formula	symmetry	system	method	result
orthorhombic CrTaO4 (chromium(III) tantalate)	Cmmm	(100) face, thickness t = 12.9 Å	vdW-DF-C09	electron work function 4.96 eV
V2CSi	R-3m	N substituting for C, 25% N	DFT (r2SCAN)	N(E) within ~0.4 eV of EF 0.883 states/eV per atom